DFT results

## CaGe2O5 (P-1), -1% biaxial strain in the (100) plane
HSE06 results
lowest optical phonon at the zone centre (negative if imaginary): 94.34 cm⁻¹

## AgNi4Sn (No. 216), in the AgCu4Sn lattice
PBEsol results
lowest optical phonon at the zone centre (negative if imaginary): 70.96 cm⁻¹

## In2Ga2Se3Te (Cm), +2% biaxial strain in the (100) plane
SevenNet-0+D3(BJ) (machine-learned potential) results
lowest optical phonon at the zone centre (negative if imaginary): 21.80 cm⁻¹

## Sn2Ge5C (Cmm2)
PET-OMat-S (machine-learned potential) results
lowest optical phonon at the zone centre (negative if imaginary): 36.07 cm⁻¹

## AlSiP (No. 160)
r²SCAN results
lowest optical phonon at the zone centre (negative if imaginary): 98.82 cm⁻¹
mean lattice thermal conductivity at 300 K: 86.56 W/(m K)
lattice thermal conductivity across the c axis at 300 K: 93.25 W/(m K)
lattice thermal conductivity along the c axis at 300 K: 73.18 W/(m K)
mean lattice thermal conductivity at 300 K with a single isotope of each element: 88.03 W/(m K)

## Sr2ZnO3 (No. 71)
MACE-MPA-0 (machine-learned potential) results
lowest optical phonon at the zone centre (negative if imaginary): -190.1 cm⁻¹

## PbZrP2O8 (P-3m1)
SevenNet-0 (machine-learned potential) results
lowest optical phonon at the zone centre (negative if imaginary): -74.05 cm⁻¹

## Mg3V2O8 (No. 64), +1.5% biaxial strain parallel to (100)
r²SCAN results
lowest optical phonon at the zone centre (negative if imaginary): 144.6 cm⁻¹
mean electronic relative permittivity: 3.540
long-wavelength refractive index (mean over directions): 1.881

## ordered Mg0.4Hg0.2Zn0.4S (No. 160)
r²SCAN results
lowest optical phonon at the zone centre (negative if imaginary): 24.23 cm⁻¹

## orthorhombic perovskite YInO3, under an applied pressure of 3 GPa
r²SCAN results
lowest optical phonon at the zone centre (negative if imaginary): 36.23 cm⁻¹
mean electronic relative permittivity: 4.207
long-wavelength refractive index (mean over directions): 2.051

## Mg2ZnCu3 (No. 166)
PBEsol results
lowest optical phonon at the zone centre (negative if imaginary): 107.0 cm⁻¹
resistivity from phonons at 300 K (in the basal plane): 5.201 μΩ cm
resistivity from phonons at 300 K (along c): 4.001 μΩ cm
electron-phonon coupling constant λ: 0.241
electrons' mean free path at 300 K: 19.71 nm

## Cd4Zn4S5Se3 (R3m)
PBEsol results
lowest optical phonon at the zone centre (negative if imaginary): 20.41 cm⁻¹

## Ag2ZnSiSe2S2 (No. 5)
r²SCAN results
lowest optical phonon at the zone centre (negative if imaginary): 11.93 cm⁻¹
mean electronic relative permittivity: 6.438
long-wavelength refractive index (mean over directions): 2.537

## ZrRhNiGa (F-43m)
PBEsol results
lowest optical phonon at the zone centre (negative if imaginary): 113.5 cm⁻¹

## PbRuTeO6 (No. 149), -2% biaxial strain parallel to (0001)
HSE06 results
lowest optical phonon at the zone centre (negative if imaginary): 71.35 cm⁻¹

## PdCuAl2 (P4/mmm)
HSE06 results
lowest optical phonon at the zone centre (negative if imaginary): 74.96 cm⁻¹

## Y2Co2Cu (No. 71), in the Y2Ir2Cu lattice
PET-OMat-S (machine-learned potential) results
lowest optical phonon at the zone centre (negative if imaginary): 92.05 cm⁻¹

## TaNb (P21/m)
PET-OMat-S (machine-learned potential) results
lowest optical phonon at the zone centre (negative if imaginary): 83.86 cm⁻¹

## Li3PSe3S (No. 8)
rev-vdW-DF2 results
lowest optical phonon at the zone centre (negative if imaginary): 53.70 cm⁻¹

## TiTaSb (No. 139), applied [001]–[110] shear of +5.4%
SevenNet-0 (machine-learned potential) results
lowest optical phonon at the zone centre (negative if imaginary): 62.44 cm⁻¹

## InAl2P2As (No. 156), +3% biaxial strain parallel to (10-10)
r²SCAN results
lowest optical phonon at the zone centre (negative if imaginary): 63.04 cm⁻¹
mean lattice thermal conductivity at 300 K: 21.98 W/(m K)
lattice thermal conductivity across the c axis at 300 K: 26.69 W/(m K)
lattice thermal conductivity along the c axis at 300 K: 12.57 W/(m K)
mean lattice thermal conductivity at 300 K with a single isotope of each element: 22.01 W/(m K)

## ordered Cs0.75Rb0.25Br (No. 65), +3% strain applied along the [001] axis
PBEsol results
lowest optical phonon at the zone centre (negative if imaginary): 23.63 cm⁻¹
mean electronic relative permittivity: 2.630
long-wavelength refractive index (mean over directions): 1.622

## ordered Sn1.5Si1.5Pb (No. 156), (10-10) plane strained biaxially by +1%, remaining dimensions unchanged
PBEsol results
lowest optical phonon at the zone centre (negative if imaginary): 29.25 cm⁻¹

## ordered Hf0.5Ti1.5Pd (No. 99)
PBEsol results
lowest optical phonon at the zone centre (negative if imaginary): 89.89 cm⁻¹
resistivity from phonons at 300 K (in the basal plane): 18.02 μΩ cm
resistivity from phonons at 300 K (along c): 28.81 μΩ cm
electron-phonon coupling constant λ: 0.356
electrons' mean free path at 300 K: 7.115 nm

## NaSbSe2 (No. 166), -1.5% biaxial strain parallel to (11-20)
Hartree-Fock results
lowest optical phonon at the zone centre (negative if imaginary): -153.3 cm⁻¹

## InAl5As3Sb3 (No. 156)
r²SCAN results
lowest optical phonon at the zone centre (negative if imaginary): 34.70 cm⁻¹
mean lattice thermal conductivity at 300 K: 25.27 W/(m K)
lattice thermal conductivity across the c axis at 300 K: 30.26 W/(m K)
mean lattice thermal conductivity at 300 K with a single isotope of each element: 25.68 W/(m K)

## CsLaTe2 (No. 166)
PET-MAD-S 1.6 (machine-learned potential) results
lowest optical phonon at the zone centre (negative if imaginary): 53.31 cm⁻¹
mean lattice thermal conductivity at 300 K: 1.507 W/(m K)
lattice thermal conductivity across the c axis at 300 K: 1.601 W/(m K)
lattice thermal conductivity along the c axis at 300 K: 1.319 W/(m K)
mean lattice thermal conductivity at 300 K with a single isotope of each element: 1.513 W/(m K)

## PbCdSe2 (R3m), on the lattice of HgCdSe2
r²SCAN results
lowest optical phonon at the zone centre (negative if imaginary): -41.24 cm⁻¹

## Sc2TiTe4 (Cmmm), on the lattice of Sc2HfTe4
r²SCAN results
lowest optical phonon at the zone centre (negative if imaginary): 37.68 cm⁻¹

## CN (No. 58)
PBEsol results
lowest optical phonon at the zone centre (negative if imaginary): 288.6 cm⁻¹

## HfPtSi (No. 216), under an applied pressure of 10 GPa
r²SCAN results
lowest optical phonon at the zone centre (negative if imaginary): 201.6 cm⁻¹
mean lattice thermal conductivity at 300 K: 36.58 W/(m K)
mean lattice thermal conductivity at 300 K with a single isotope of each element: 38.04 W/(m K)

## BaMgAg2Te2F2 (No. 99)
r²SCAN results
lowest optical phonon at the zone centre (negative if imaginary): -181.7 cm⁻¹